formula  symmetry  theory  bulk modulus [GPa]
WO₅Se  P2₁/c  r2SCAN+D4  50